Computed values

Q: What does r2SCAN molecular dynamics give for the recoil ejection of H from the surface of slab of Si0.5Ge0.5(100)-(2×1) with each dimer atom capped by a single H and HCl subsequently added at an areal density of 4.9 nm⁻² (3.443 eV H recoil perpendicular to and away from the surface, site 1.98 Å below the outermost atom, 1 H–Ge surface bond, cell area 1.22 nm², 0 K, one run)?
A: The H kinetic energy perpendicular to the surface at 2.22 fs is 2.36 eV, the H kinetic energy perpendicular to the surface at 5.2 fs is 0.98 eV, the H kinetic energy perpendicular to the surface at 9.7 fs is 0.43 eV, the H kinetic energy perpendicular to the surface at 15.96 fs is 0.23 eV, the H kinetic energy perpendicular to the surface at 25.19 fs is 0.17 eV and the H kinetic energy perpendicular to the surface at 33.93 fs is 0.17 eV.

Q: What does r2SCAN molecular dynamics give for the recoil ejection of H from the surface of monolayer MoS2 with 1.4 H per nm² added (1.239 eV primary knock-on atom H in the topmost position, 1 H–S bond to the slab, directed along the normal toward vacuum, 1.40 nm² cell, 0 K, one simulation)?
A: The H kinetic energy perpendicular to the surface at 3.93 fs is 0.56 eV, the H kinetic energy perpendicular to the surface at 10.21 fs is 0.20 eV, the H kinetic energy perpendicular to the surface at 20.59 fs is 0.11 eV and the H kinetic energy perpendicular to the surface at 31.17 fs is 0.08 eV.

Task: estimate the r2SCAN molecular dynamics result for the recoil ejection of H from the surface of pristine Si(100) in the p(2×2) buckled-dimer reconstruction after an uptake of 6.8 HF nm⁻² (3.729 eV H recoil perpendicular to and away from the surface, site 1.88 Å below the outermost atom, 1 H–Si surface bond, cell area 1.18 nm², 0 K, one run).
Answer: H kinetic energy perpendicular to the surface at 42.91 fs 0.14 eV, H kinetic energy perpendicular to the surface at 53.41 fs 0.14 eV and H kinetic energy perpendicular to the surface at 62.41 fs 0.14 eV